DFT results

* amorphous Si3N4 with 4.3 NH2 and 4.3 NH per nm², reaction N-H* + MoO2Cl2 → N-MoO2Cl* + HCl at a full inhibitor layer of benzenethiol (bound by PhSH + NH2* → C6H5S* + NH3; 3.4 per nm²), 1.16 nm² cell: HSE06-D3(BJ)//r2SCAN+rVV10 (remark: not checked against measurements; its edge-sharing tetrahedra may be unusually reactive; one patch of a glass that a learned potential made; the slab has a lower form) transition-state energy relative to the separated reactants 0.66 eV, activation barrier relative to the adsorbed state 1.46 eV, reaction energy from the separated reactants to the adsorbed products 0.17 eV, reaction energy including product desorption, relative to the separated reactants 0.47 eV
* bare amorphous HfO2 substrate, reaction [C2H6N]* + MoO2Cl2 → Cl* + [C2H6N]MoO2Cl at a full inhibitor layer of (dimethylamino)trimethylsilane (bound by SiMe3(NMe2) → SiC3H9* + C2H6N*; 0.8 per nm²), 1.19 nm² cell: rev-vdW-DF2//r2SCAN+rVV10 (remark: not checked against measurements; from a constrained structure, not a true saddle; one patch of a glass that a learned potential made) transition-state energy relative to the separated reactants -0.05 eV, activation barrier relative to the adsorbed state 1.21 eV
* amorphous SiO2 with 4.1 OH/nm², reaction O-H* + HfCl4 → O-HfCl3* + HCl at a full inhibitor layer of butyl(dimethylamino)dimethylsilane (bound by SiMe2(nBu)(NMe2) + H* → SiC6H15* + C2H7N; 2.1 per nm²), 1.45 nm² cell: ωB97M-V//r2SCAN+rVV10 (remark: not checked against measurements; an unconfirmed saddle; one patch of a glass that a learned potential made; the slab has a lower form) transition-state energy relative to the separated reactants -0.01 eV, activation barrier relative to the adsorbed state 0.95 eV, change in transition-state energy on inhibition, inhibited minus uninhibited, most favourable site on each surface 0.70 eV
* clean W(110) surface, reaction HfCp(NMe2)3 → Hf(C5H5)(NMe2)2* + NMe2* (HfCp(NMe2)3 = (cyclopentadienyl)tris(dimethylamido)hafnium) at a full inhibitor layer of pyridine (bound by pyridine → C5H4N* + ½ H2; 4.7 per nm²), 1.48 nm² cell: r2SCAN+rVV10 (remark: not checked against measurements; from a constrained structure, not a true saddle) transition-state energy relative to the separated reactants 4.73 eV, activation barrier relative to the adsorbed state 5.44 eV, change in transition-state energy on inhibition, inhibited minus uninhibited, most favourable site on each surface 7.70 eV
* clean Ru(0001) surface, reaction HfCpCl3 → Hf(C5H5)Cl2* + Cl* (HfCpCl3 = trichloro(cyclopentadienyl)hafnium) at a full inhibitor layer of aniline (bound by aniline → C6H6N* + ½ H2; 1.9 per nm²), 1.57 nm² cell: rev-vdW-DF2//r2SCAN+rVV10 (remark: not checked against measurements; an unconfirmed saddle; the inhibitors move aside, over an unknown barrier) transition-state energy relative to the separated reactants -0.54 eV, activation barrier relative to the adsorbed state 1.61 eV, change in transition-state energy on inhibition, inhibited minus uninhibited, most favourable site on each surface 1.85 eV
* amorphous Al2O3 with 7.2 OH/nm², reaction O-H* + MoCl5 → O-MoCl4* + HCl at a full inhibitor layer of acetic acid (bound by AcOH + OH* → C2H3O2* + H2O; 5.4 per nm²), 1.11 nm² cell: r2SCAN+rVV10 (remark: not checked against measurements; a higher saddle may lie on the way; a surface atom is drawn up, over an unknown barrier; an unconfirmed saddle; one patch of a glass that a learned potential made; other bonds change too; the reference layer relaxed to a lower form; the slab has a lower form) transition-state energy relative to the separated reactants 1.62 eV, activation barrier relative to the adsorbed state 2.90 eV, change in transition-state energy on inhibition, inhibited minus uninhibited, most favourable site on each surface 2.93 eV
* clean Cu(111) surface, reaction Hf(OtBu)4 → Hf(OtBu)3* + OtBu* (Hf(OtBu)4 = tetrakis(tert-butoxo)hafnium) at a full inhibitor layer of pyridine (bound by pyridine → C5H4N* + ½ H2; 4.7 per nm²), 1.48 nm² cell: r2SCAN+rVV10 (remark: not checked against measurements; a surface atom is drawn up, over an unknown barrier; from a constrained structure, not a true saddle) transition-state energy relative to the separated reactants 3.52 eV, activation barrier relative to the adsorbed state 4.39 eV, change in transition-state energy on inhibition, inhibited minus uninhibited, most favourable site on each surface 4.55 eV
* TiN (100), bare, reaction Mo(C6H6)2 → C12H11Mo* + H* (by C-H scission, on the surface's metal atoms) at a full inhibitor layer of aniline (bound by aniline → C6H6N* + ½ H2; 4.5 per nm²), less one molecule per cell,, 1.78 nm² cell: r2SCAN+rVV10 (remark: not checked against measurements; a structure isn't fully relaxed; other bonds change too) transition-state energy relative to the separated reactants 0.31 eV, change in transition-state energy on inhibition, inhibited minus uninhibited, most favourable site on each surface -0.01 eV, reaction energy from the separated reactants to the adsorbed products 0.23 eV